- CoNi3Si4 (Pmc21, #26): GGA-PBEsol atomic volume 11.8 Å^3/atom